{"compound": "Pd2Al", "space_group": "C2/m", "method": "optB88-vdW", "remark": "doubtful: it includes the strain energy of another functional's geometry", "formation energy from the elements [eV atom⁻¹]": -0.66}
{"compound": "LuAg2GaS4", "space_group": "I-4", "method": "GGA-PBEsol", "bulk elastic modulus [GPa]": 66}
{"compound": "LiScNiSi", "space_group": "F-43m", "system": "+1.2% biaxial strain in the (001) plane", "method": "PET-OMat-S (machine-learned potential)", "elastic strain energy [meV atom⁻¹]": 2.525, "mean in-plane stress σ_∥ (positive = tensile) [GPa]": 2.496}
{"compound": "Cs2H2FBr3", "space_group": "Fmm2", "method": "LDA", "formation energy from the elements [eV atom⁻¹]": -1.62}
{"compound": "Sc6TaSbO2", "space_group": "Fm-3m", "method": "GGA-PBEsol", "lowest Γ-point phonon frequency excluding acoustic modes (imaginary reported as negative) [cm-1]": 75.73}
{"compound": "NiCuGa2", "space_group": "I-4m2", "method": "HSE06", "elastic stiffness coefficient c13 [GPa]": 96.51, "elastic stiffness coefficient c33 [GPa]": 197.0, "elastic stiffness coefficient c44 [GPa]": 48.51, "Poisson's ratio (Hill)": 0.362, "isotropic aggregate V_P [km s⁻¹]": 4.693, "aggregate shear-wave velocity V_S [km s⁻¹]": 2.183}
{"compound": "NiPdSi4", "space_group": "P4/mmm", "method": "HSE06", "cell volume per atom [Å³ per atom]": 14.4}
{"compound": "MgCuP", "space_group": "P-62m", "method": "GGA-PBEsol", "bulk elastic modulus [GPa]": 104}